Computed values

LaYP2 (space group R-3m), neutral Va_Y center, cell size N_atoms = 28 / SG4 / electronic density of states near the Fermi level (within about 0.4 eV): 0.462 states/eV per atom
Zr2AuZn (space group I4/mmm), In_Zn center, 1 in every 8 substituted / HSE / energy of substitution: -0.4 eV